Q: What does r2SCAN with spin–orbit coupling give for Sm3AlC (Pm-3m) (remark: The undoped crystal's own electrons and holes change the coefficient by 10 μV/K or more up to 10²⁰ per cm³ at 300 K, up to 10²¹ at 600 K and up to 10²¹ at 900 K, and the second set's often at heavier doping and lower temperature too. Those values hang on the overlap, and on giving electrons and holes the same relaxation time. r2SCAN can close a real gap)?
A: The ni at 300 K is 2.5e+20 per cm³, the ni at 600 K is 4.4e+20 per cm³ and the ni at 900 K is 6.9e+20 per cm³.

Task: estimate the r2SCAN with spin–orbit coupling result for SrAg2SnS4 (I222) (remark: The undoped crystal's own electrons and holes change the coefficient by 10 μV/K or more up to 10¹⁸ per cm³ at 600 K and up to 10¹⁹ at 900 K, and the second set's often at heavier doping and lower temperature too. Those values hang on the gap, and on giving electrons and holes the same relaxation time. r2SCAN usually makes a gap too narrow. HSE06 gives these bands a gap of 1.11 eV).
Answer: ni at 300 K 1.1e+14 per cm³, ni at 600 K 7.8e+16 per cm³ and ni at 900 K 9.5e+17 per cm³